Simulation summary

Task: estimate the RPBE ΔSCF on r2SCAN+rVV10 geometries result for a C atom (in C4F5; bonded to 2 C, and to Ti of the surface) of reacted hexafluorobutadiene (split into C4F5 (on Ti) and F (on Ti)) on clean TiN(100) (coverage = 0.86/nm2) (remark: not checked against measurements; other products may be lower).
Answer: core-level C 1s binding-energy shift (relative to C bonded to 2 C and F in gaseous C4F6, after adding the adsorbate-free surface's work function) -7.17 eV

Task: estimate the harmonic transition-state theory on r2SCAN+rVV10//rev-vdW-DF2 result for the O-transfer step from adsorbed HCOO to the Co(0001) surface, HCOO* → HCO* + O* (remark: the same calculation in rev-vdW-DF2 missed its lab check on barriers).
Answer: 200 °C forward rate constant, log10(k/s⁻¹) 3.8, 300 °C forward rate constant, log10(k/s⁻¹) 5.3, 400 °C forward rate constant, log10(k/s⁻¹) 6.3 and log10 of the reverse reaction rate per site in s⁻¹ at unit coverages and 300 °C 7.1

Task: estimate the HSE06 on r2SCAN+rVV10 geometries result for antipolar orthorhombic (Pbca) HfO2 with Ba on 3.12% of the cation sites and compensating vacancies on 1.56% of the O sites (clamped to the polar phase's (001) plane at -1% biaxial strain, in its own lowest orientation, one quasi-random Hf31BaO63 cell) (remark: not checked against measurements).
Answer: offset of the highest occupied level from that of the polar Pca2_1 film, aligned at the anions -0.11 eV and CBM position referenced to the CBM of the polar Pca21 film, using anion alignment 0.08 eV

Task: estimate the HSE06 result for Zr on Al's site in α-Al2O3 [R-3c] (charge +1).
Answer: smallest eigenvalue of the on-site force-constant matrix of Zr 25.3 eV/Å², intermediate principal value of the onsite force-constant tensor Φii of the zirconium atom 35.7 eV/Å² and on-site force constant of Zr along the stiffest direction 35.7 eV/Å²

Q: What does r²SCAN give for interstitially dissolved nitrogen at the asymmetric 70° boundary between (10 -6 -4 1) and (8 -6 -2 -9) facing planes in hcp ruthenium (rank 1 among 130 sites, lowest MLIP energy first, solute density 0.99 nm⁻²)?
A: The minimum N-Ru distance is 1.94 angstrom, the Bader partial charge on the N solute is -1.02 e and the volume of the N solute's Voronoi cell is 10.3 Å3.

Q: What does HSE06 on r2SCAN+rVV10 geometries give for GaN with 16.7% cation-site La doping in the layered-hexagonal (h-BN-type) phase, layers held planar (lattice-matched in plane to wurtzite (0001), biaxially strained by -2%, one SQS supercell (Ga40La8N48)) (remark: not checked against measurements)?
A: The energy relative to the wz film is 458.5 meV per formula unit.

Task: estimate the r²SCAN result for a Ga atom (bonded to 6 O; to 5 O without the defect; 3.50 Å from the defect) at interstitial H (charge -1; as a hydroxyl; nearest metals Ga at 2.4 Å, Ga at 2.4 Å, Ga at 2.8 Å, Ga at 3.2 Å and Ga at 3.4 Å) in amorphous Ga2O3 (remark: not checked against measurements; a learned potential made the glass; metals trap two of the electrons, and in HSE06 such forms are almost never as stable as charge +1; includes a lasting rearrangement of the glass; without the cell's charged background, about 0.2 eV higher per unit of positive charge; with the core hole its sign may differ).
Answer: initial-state Ga 1s binding energy relative to the average for gallium in the defect-free film 0.10 eV and initial-state contribution to the Ga 1s binding energy shift, referenced to the same atom with no defect present -0.37 eV

Q: What does r2SCAN+rVV10 on rev-vdW-DF2 geometries give for an ordered monolayer of the thiol C12H26S (R-SH → RS* + ½ H2, R = dodecyl) on pristine Rh(111) (remark: this kind of calculation missed its lab check)?
A: The surface density that minimises the energy per adsorbed molecule (4.02, 4.6 and 5.36 compared) is 4.02 molecules/nm².

Task: estimate the r2SCAN ΔSCF on r2SCAN+rVV10 geometries result for a C atom (in C7H12HfN; bonded to 3 H and N; C-N 1.46 Å) of the adsorbed product of the step O-Hf(C5H5)(NMe2)2* + H2 → O-HfH(C5H5)(NMe2)* + HNMe2 (earlier: HfCp(NMe2)3 binds at O-H and loses NMe2 as HNMe2) on α-cristobalite SiO2(101) with 4.9 Q³ silanols/nm² (coverage = 0.61/nm2) (remark: not checked against measurements; the product may have lower forms).
Answer: C 1s CLS (reference: C bonded to 3 H and 1 N in CpHf(NMe2)3 gas) 0.65 eV, initial-state contribution to the C 1s core-level shift relative to C bonded to 3 H and N in gas-phase HfCp(NMe2)3 1.18 eV and core-hole screening contribution to the C 1s BE shift (referenced to C with 3 H and one N as bonded neighbors in HfCp(NMe2)3 vapor) -0.53 eV

Task: estimate the rev-vdW-DF2 result for SiH3CH3 adsorbed on Si-terminated NbSi2(10-12) (remark: this method missed its lab check on binding energies).
Answer: adsorption Gibbs free energy ΔG_ads(T, p) at T = 200 °C and p = 10 Pa, harmonic approximation 0.35 eV, adsorption Gibbs free energy ΔG_ads(T, p) at T = 300 °C and p = 10 Pa, harmonic approximation 0.60 eV and adsorption Gibbs free energy ΔG_ads(T, p) at T = 400 °C and p = 10 Pa, harmonic approximation 0.85 eV

Task: estimate the PBE0-D3(BJ)//ωB97X-D3(BJ) result for the gas-phase DEA reaction IrOF + e⁻ → IrF⁻ + O (remark: not checked against measurements).
Answer: thermochemical threshold at 0 K 3.90 eV

Task: estimate the PBE0-D3(BJ)//ωB97X-D3(BJ) result for the gas-phase dissociative electron attachment e⁻ + HOCl → ClO + H⁻ (remark: not checked against measurements).
Answer: thermochemical threshold at 0 K 3.22 eV

Q: What does r2SCAN ΔSCF on r2SCAN+rVV10 geometries give for a Cl atom (in AlCl2; bonded to Al) of reacted AlCl3 (split into AlCl2 (on O and Zr) and Cl (on Zr)) on clean monoclinic ZrO2(-111) surface (coverage = 0.75/nm2) (remark: not checked against measurements; other products may be lower)?
A: The Cl 2p3/2 core-level shift (CLS) from the line of Cl bound to Al in gas-phase AlCl3 is -2.64 eV, the initial-state component of the Cl 2p3/2 binding energy shift with respect to Cl bound to Al in gaseous AlCl3 is -1.56 eV and the screening term in ΔEB(Cl 2p3/2) relative to Al-bound Cl in AlCl3(g) is -1.08 eV.

Task: estimate the r²SCAN result for an In atom (bonded to 6 O; to 5 O without the defect; 3.24 Å from the defect) at interstitial H (charge -1; as a hydroxyl; nearest metals In at 2.5 Å, In at 2.7 Å, Ga at 2.8 Å, In at 2.8 Å and In at 2.9 Å) in amorphous 2:2:1 indium-gallium-zinc oxide (remark: not checked against measurements; a learned potential made the glass; metals trap two of the electrons, and in HSE06 such forms are almost never as stable as charge +1; without the cell's charged background, about 0.2 eV higher per unit of positive charge; with the core hole its sign may differ).
Answer: initial-state In 1s binding energy relative to the average for indium in the defect-free film 0.03 eV and initial-state contribution to the In 1s binding energy shift, referenced to the same atom with no defect present -0.44 eV

Task: estimate the DD-PBE0 result for one N atom replacing one O atom in amorphous In-Zn oxide (In:Zn atomic ratio 1:1) (O site originally coordinated by three Zn at 1.92, 1.96 and 2.04 Å and one In at 2.21 Å) (remark: a learned potential made the glass; not checked against measurements, and a related check on crystals missed; one site in one model).
Answer: reaction energy Er for occupying the vacant O site from ½N2 (charge state going from 0 to -1, electron chemical potential at the CBM, negative if downhill) 0.85 eV and reaction energy Er for occupying the vacant O site from ½N2 (charge state going from +2 to -1, electron chemical potential at the CBM, negative if downhill) 1.11 eV

Task: estimate the PBE0-D3(BJ)/SMD//B3LYP-D4 result for the aqueous cleavage of the Si-Si bond of SiH-Si under the dimer of a nine-atom cage cut from Si(100) and capped with H (a cluster model of silicon) by F⁻ (direct mechanism with no adduct intermediate, 3 additional explicit waters, etchant concentration 1 mol/L) (remark: this method missed its lab check; the change with temperature is unreliable).
Answer: log10(k_Eyring/s⁻¹) per bond at 80 °C with 1 mol/L etchant -6.8

Task: estimate the ωB97M-V//ωB97X-D3(BJ) result for gaseous MoCp(allyl) (name: (allyl)(cyclopentadienyl)molybdenum) (remark: a ground state's spin is unsure).
Answer: Mo 4d character of the orbital vacated on vertical ionization 70 %, C 2p character of the orbital vacated on vertical ionization 27 % and root-mean-square (RMS) radius of the orbital from which the electron is removed in vertical ionization 1.6 angstrom

Task: estimate the RPBE on rescaled r2SCAN geometries result for the W-Cl pair (W on Cu's site and Cl on Cu's site) in Cu [Fm-3m] (108-site supercell, 3.96 Å apart, on lattice sites 3.57 Å apart, sharing no host neighbours) (remark: the same calculation in r2SCAN missed its lab check on indium's pairs in Cu and Ag).
Answer: Eb (positive if bound) -0.073 eV

Q: What does HSE06 on r2SCAN geometries give for a Ga atom (bonded to 4 O; 3.53 Å from the defect) at an O vacancy holding one H (charge +1; as H on metal; the missing O was bonded to 1 In and 2 Ga; nearest metals Ga at 1.7 Å, In at 2.2 Å, Ga at 2.5 Å, Zn at 3.0 Å and Ga at 3.5 Å) in amorphous InGaZnO4 of low density (5.53 g/cm³) (remark: such values missed their lab check; a learned potential made the glass)?
A: The ⁷¹Ga NMR quadrupolar coupling parameter C_Q is 12.7 MHz.

Task: estimate the DD-PBE0 + transition-state theory with r2SCAN prefactors result for interstitial H2 in an amorphous In–Ga–Zn oxide with atomic ratio In:Ga:Zn = 2:1:1 (void-adjacent site average) (remark: a learned potential made the glass; not checked against measurements).
Answer: log₁₀(k/s⁻¹) of the lowest-barrier H2 migration hop at 100 °C, q = 0 -0.7, log₁₀(k/s⁻¹) of the lowest-barrier H2 migration hop at 250 °C, q = 0 3.1 and log₁₀(k/s⁻¹) of the lowest-barrier H2 migration hop at 400 °C, q = 0 5.2

Q: What does r2SCAN+rVV10 give for the reaction Mo(hfac)2* → Mo(hfac)2(g) at the added Mo atom (originally bonded to 4 Mo) on Mo(110) slab with an adatom (simulation cell with a 1.75 nm² cross-section parallel to the surface) (remark: not checked against measurements; a state may be metastable; another spin state is close in energy)?
A: The etch product desorption energy is 8.53 eV.

Task: estimate the r2SCAN ΔSCF on r2SCAN+rVV10 geometries result for a C atom (bonded to 3 H and Pt; C-Pt 2.11 Å) of intact adsorbed Pt(MeCp)Me3 on pristine NiSi(010) in the Pnma setting with b as the smallest lattice parameter (coverage = 0.89/nm2) (remark: not checked against measurements; the thin slab distorts; the surface is metastable, as it has a lower form; partly dissociated, with a bond stretched by over 18%; at best metastable, as a reacted form is lower).
Answer: initial-state part of the C 1s shift (relative to C bonded to 3 H and Pt in gaseous Pt(MeCp)Me3, after adding the adsorbate-free surface's work function) 0.52 eV

Task: estimate the PBEsol result for pseudomorphic Re on single-layer WSe2 (remark: the same calculation in r2SCAN+rVV10 missed its lab check on wetting; a form with a torn or sheared substrate is lower).
Answer: ΔEf (ML 1) per atom vs. unstrained bulk metal, negative for wetting 4.81 eV, formation energy per atom of monolayer 2 relative to the unstrained bulk metal -0.90 eV, change in surface energy on adding the first monolayer, relative to the bulk metal 8.31 J m⁻² and −E_ads per atom for the first monolayer, relative to free atoms (positive = bound) 3.98 eV

Q: What does DD-PBE0 on r2SCAN geometries give for an extra Ga atom in amorphous AlN (charge +1, Fermi level at mid-gap, mean over cells' lowest sites) (remark: not checked against measurements; a learned potential made the glass)?
A: The solution energy with a gas-phase Ga atom as reference is -1.72 eV.

Q: What does LAK give for Y on Zr's site in a stack of monoclinic ZrO2(010) between TiN(001) electrodes with 5.5 more O per nm² (2.9 Å from the electrode surface plane at interface 1, coordinated by 7 O, 9.2×10¹³ cm⁻²) (remark: one site in one model; only its sign was checked against measurements)?
A: The shift of the metal/oxide barrier for electrons (positive toward higher effective work function) is 0.12 eV.

Q: What does HSE06 on r2SCAN geometries give for an O atom (bonded to 1 In and 2 Ga at 1.86 to 2.14 Å) in amorphous indium-gallium oxide (1:1 In:Ga) (defect-free, melt-quenched sample 1) (remark: such values missed their lab check; a learned potential made the glass)?
A: The ¹⁷O quadrupole coupling C_Q (eQV_zz/h) is 4.67 MHz.

Task: estimate the r2SCAN+rVV10 result for a free-standing (112) film of 8 cation layers cut from tetragonal (P42/nmc) HfO2 (indexed on a 3.6 × 3.6 × 5.2 Å cell, with 1 HF taken up on each face per 36 Å² cell) (remark: not checked against measurements; it may have no barrier to the lower form; sensitive to the arrangement of H; only metastable; the k-mesh can miss a band edge).
Answer: depth of the bulk conduction band minimum below the mean vacuum level of the two faces 3.56 eV

Q: What does r2SCAN+rVV10 give for CaGeO3 in the ilmenite (FeTiO3-type) structure (space group R-3, zero stress) (remark: not checked against measurements; the ilmenite-type cell's phonons weren't tested)?
A: The shortest lattice parameter is 5.142 angstrom, the second-longest lattice constant is 5.142 angstrom, the largest of the lattice constants a, b and c is 15.066 angstrom, the cell volume divided by the number of formula units is 57.49 Å3 and the max. displacement from ideal site is 0.15 angstrom.

Q: What does PBEsol give for the band of the Si-Cl stretch of Cl bonded to Si (mixed with the motion of the slab's own bonds; one mode per cell) at the reacting site before the step Cl* + H* → HCl(g) (at the two atoms of one dimer (Si-Cl and Si-H)) on otherwise clean Si(001)-2×1 (2.4 nm² cell)?
A: The mean length of the bonds involved in the stretch is 2.084 angstrom.

Task: estimate the r2SCAN-D4//ωB97X-D3(BJ) result for the gas-phase dissociative ionization e⁻ + V(NMe2)2 → V(NMe2)⁺ + NMe2 + 2 e⁻ (remark: not checked against measurements).
Answer: thermochemical threshold at 0 K 9.30 eV

Task: estimate the ωB97X-D3(BJ) result for gaseous SnMe3(vinyl)⁺ (doublet, cation of: trimethyl(vinyl)tin).
Answer: zero-point energy correction 4.041 eV

Task: estimate the r2SCAN + Landauer transport result for the (221)[1-10] symmetric tilt grain boundary in C11b WSi2 (remark: this method missed its lab check on pure metals' clean boundaries; sensitive to the cell, as the crystal has few channels).
Answer: area-specific resistance 18.1 fΩ m², ⟨R⟩, average electron reflection probability 70.9 % and G/A (Landauer) 0.03926 ×10¹⁵ S/m²